Calculated properties

formula; symmetry; case; theory; remark; result
LiBaPrTeO6; No. 216; -; SevenNet-l3i5 (machine-learned potential); -; formation energy -2.20 eV per atom
MoSnS2Se2; -; sheet, constrained to the ZrSnS2Se2 lattice; HSE06; doubtful: this k-mesh is coarse for a metal; E_vac − EF 5.78 eV
B2 AgSc; Pm-3m; -; MS2; -; "mean density of states in a window of roughly ±0.2 eV centred on EF 0.725 states/eV per atom; mean magnitude of the group velocity on the Fermi surface 5.229 10⁵ m/s"
SrBaHf2O6; No. 65; constrained to the SrBaTi2O6 lattice; vdW-DF-cx; -; theoretical smallest direct gap 3.784 eV
Ba2SrZr2SnO9; No. 156; biaxial ε∥ = +2%, (0001) plane; GLLB-SC; -; theoretical bandgap 6.75 eV
As2Se3; -; sheet, +0.8% biaxial strain in its plane; HSE06@PBE; -; electron affinity 3.47 eV
WPBr; -; sheet; PBEsol; without LO-TO splitting; maximum zone-center phonon frequency (no LO-TO splitting) 354 cm^-1
YGaAlN3; Cm; -; revPBE; -; hole effective mass (harmonic mean over directions) 1.276 mₑ
CdAl2S4; Fd-3m; on the lattice of ZnAl2S4; PET-OMat-S (machine-learned potential); -; lowest optical-branch frequency at the BZ center (negative for an imaginary mode) 85.01 cm^-1
WMoSe3Te; P3m1; -1.2% biaxial strain in the (0001) plane; PET-OMAD-S+D3(BJ) (machine-learned potential); -; "E(ε) − E(0) 4.039 meV per atom; mean biaxial stress (tension positive) -2.770 GPa"
hP12-tungsten diboride; -; -; PBE; -; mean density of states in a window of roughly ±0.4 eV centred on EF 0.278 states/eV per atom
ZrTiSiGe; No. 25; -; PBEsol; -; formation energy -0.59 eV per atom